Crystal; Case; Method; Remark; ETS − EIS, with the reactants adsorbed separately as the initial state [eV]
step in which adsorbed CH3NC(CH3)NC and adsorbed O react to give adsorbed CH2NC(CH3)NC and adsorbed OH on Ir(111); -; r2SCAN+rVV10//rev-vdW-DF2; the same calculation in rev-vdW-DF2 missed its lab check; 1.21
step in which adsorbed MoCl4 and adsorbed Zn react to give adsorbed MoCl3 and adsorbed ZnCl on Mo(110); -; optB88-vdW//rev-vdW-DF2; "the same calculation in rev-vdW-DF2 missed its lab check; only an estimate, as no saddle converged; the top lies below the separated reactants or products"; 0.73
the reaction Rh(cod)(Cp)* + O* → Rh(cyclo[CCHCHCHCH])(cod)* + OH* on Rh(211); cod: 1,5-cyclooctadiene; rev-vdW-DF2; this method missed its lab check; 1.17
the reaction CH2CH* + O* → CH2C* + OH* on Ru(0001); -; RPBE//rev-vdW-DF2; -; 1.29